- a free-standing (001) film of 6 cation layers cut from polar orthorhombic (Pca21) HfO2, polar axis c, with 1 × (3 O replaced by 2 N) on each face per 26 Å² cell, faces named by its polarization as cut: LDA on r2SCAN+rVV10 geometries (remark: not checked against measurements) energy of the parent bulk crystal relative to the bulk monoclinic (P21/c) phase 48.6 meV per cation
- isolated slab with 3 metal-atom layers built from bulk non-polar Pbcn ZrO₂ in the (110) orientation, indexed on a 5.0 × 5.6 × 5.2 Å cell, bare: r2SCAN+rVV10 (remark: not checked against measurements) energy of the parent bulk crystal relative to the bulk monoclinic (P21/c) phase 142.5 meV per cation